rVV10 run on C₅H₁₂Cl₂N₄OZn (space group P1̄), under an applied pressure of 1.5 GPa (remark: without LO-TO splitting) finished: highest Γ-point phonon frequency = 3436 cm^-1
PET-MAD-S 1.6 (machine-learned potential) run on ordered CdAl₁.₅Ga₀.₅S₄ (space group C2) finished: compression modulus = 44 GPa